{"compound": "WSe2 on MoS2", "method": "r2SCAN+rVV10", "binding energy [meV/Å²]": 17.7, "spacing [Å]": 3.48, "interface dipole [eV]": -0.0453}
{"compound": "tetragonal MgH₂(100) grown on cubic SnTe(100)", "method": "r2SCAN+rVV10", "work of separation [J/m²]": 0.451, "shortest distance across [Å]": 2.14, "interface dipole [eV]": -0.0589}
{"compound": "Ge0.25Si0.75/Si heterostructure, pseudomorphic on Ge0.25Si0.75(001)", "method": "HSE06 + spin-orbit coupling", "electron barrier from the first layer into the second [eV]": -0.202, "hole barrier from the first layer into the second [eV]": 0.143, "calculated first layer's gap [eV]": 1.02, "calculated second layer's gap [eV]": 0.961, "measured": "the interface of Si with Si0.75Ge0.25: conduction band offset = 0 eV (in size, film, strained, on unstrained Si (y = 0), error 60 meV, in situ x-ray photoemission); the interface of Si0.75Ge0.25 with Si: valence band offset = 0.13 eV (Si0.75Ge0.25's edge is the higher)"}
{"compound": "Ru(0001)–Al-ended LiAlO₂(101) interface", "method": "r2SCAN+rVV10", "spacing [Å]": 1.73}
{"compound": "P-62m SrAs(10-10) on Fd-3m Ge(100)", "method": "r2SCAN+rVV10 with HSE06 band edges", "valence offset (film less substrate) [eV]": -0.429, "conduction offset (film less substrate) [eV]": -0.528}
{"compound": "fcc Au(111) grown on TiSi₂(001) [Fddd], fit 3", "method": "r2SCAN+rVV10", "work of separation [J/m²]": 2.51, "shortest distance across [Å]": 2.39, "contact potential [eV]": 1.61}
{"compound": "Zn2Sn2As3N", "space_group": "C2", "system": "(110) surface", "method": "DFT (r2SCAN)", "surface energy [J/m²]": 0.71}
{"compound": "P63/mmc InGaO3(0001) on I-42d SiO2(110)", "method": "r2SCAN+rVV10 with HSE06 band edges", "valence offset (film less substrate) [eV]": 0.861, "conduction offset (film less substrate) [eV]": -3.67}
{"compound": "orthorhombic Rb₂PtS₂(001)/cubic In₂O₃(100) junction", "method": "r2SCAN+rVV10 with HSE06 band edges", "valence offset (film less substrate) [eV]": 2.19, "conduction offset (film less substrate) [eV]": 2.00}
{"compound": "cubic In₂O₃(100)/cubic PbSe(100) junction", "method": "r2SCAN+rVV10 with HSE06 band edges", "valence offset (film less substrate) [eV]": -2.84, "conduction offset (film less substrate) [eV]": -0.544}
{"compound": "P6/mmm AlB2(0001) on 4H SiC(10-10)", "method": "r2SCAN+rVV10", "remark": "this method failed a lab check: work of separation", "work of separation [J/m²]": 3.01}
{"compound": "cubic PbSe(100) grown on cubic SrTiO₃(100)", "method": "r2SCAN+rVV10", "work of separation [J/m²]": 0.568, "shortest distance across [Å]": 2.74, "interface dipole [eV]": 0.0151}
{"compound": "CdSe/CdTe₀.₁₂₅Se₀.₈₇₅ heterostructure, pseudomorphic on CdSe(001)", "method": "HSE06 + spin-orbit coupling", "electron barrier from the first layer into the second [eV]": 0.0402, "hole barrier from the first layer into the second [eV]": -0.196, "calculated first layer's gap [eV]": 1.39, "calculated second layer's gap [eV]": 1.23}
{"compound": "bilayer with BiOI on top of InSe", "method": "r2SCAN+rVV10", "binding energy [meV/Å²]": 11.3, "spacing [Å]": 3.64, "interface dipole [eV]": -0.110}
{"compound": "Ni(100)/monolayer WSe₂ junction", "method": "r2SCAN+rVV10 with HSE06 band edges", "remark": "this method failed a lab check: a barrier's change between two contacts, against spectra", "electron barrier [eV]": 0.846, "hole barrier [eV]": 0.903}
{"compound": "zinc-blende AlSb(110)/rock-salt MgO(100) junction", "method": "r2SCAN+rVV10 with HSE06 band edges", "valence offset (film less substrate) [eV]": 3.47, "conduction offset (film less substrate) [eV]": -1.67}
{"compound": "F-43m CdTe(110) on P-3m1 ZrSe2(0001)", "method": "r2SCAN+rVV10 with HSE06 band edges", "valence offset (film less substrate) [eV]": 0.374, "conduction offset (film less substrate) [eV]": 0.819}
{"compound": "P4/mmm TiAl(110) on R-3m Ba2NF(10-14)", "method": "r2SCAN+rVV10", "remark": "this method failed a lab check: work of separation", "work of separation [J/m²]": 1.63}
{"compound": "CsCl-type TmTl(110) grown on bcc V(110)", "method": "r2SCAN+rVV10", "work of separation [J/m²]": 2.98, "shortest distance across [Å]": 2.72, "contact potential [eV]": -1.10}
{"compound": "I4/mcm Ta2Si(101) on P42/nmc ZrO2(001)", "method": "r2SCAN+rVV10 with HSE06 band edges", "remark": "this method failed a lab check: a barrier's change between two metals on one substrate", "electron barrier [eV]": 1.23, "hole barrier [eV]": 4.46}
{"compound": "hexagonal perovskite Ba₅Ta₄O₁₅(0001) grown on hexagonal K₃As(0001)", "method": "r2SCAN+rVV10", "work of separation [J/m²]": 1.18, "shortest distance across [Å]": 2.63, "interface dipole [eV]": -0.630}
{"compound": "P4/mmm TiAl(110) on R-3m TlErS2(0001)", "method": "r2SCAN+rVV10 with HSE06 band edges", "remark": "this method failed a lab check: a barrier's change between two metals on one substrate; 4f levels left out", "electron barrier [eV]": 1.15, "hole barrier [eV]": 0.662}
{"compound": "cubic PbS(100)/cubic SrTe(100) junction", "method": "r2SCAN+rVV10 with HSE06 band edges", "valence offset (film less substrate) [eV]": 0.426, "conduction offset (film less substrate) [eV]": -1.33}
{"compound": "trigonal BaMg₂Bi₂(0001)/trigonal Ge₂As₂Te₅(0001) junction", "method": "r2SCAN+rVV10 with HSE06 band edges", "valence offset (film less substrate) [eV]": 0.905, "conduction offset (film less substrate) [eV]": 1.02}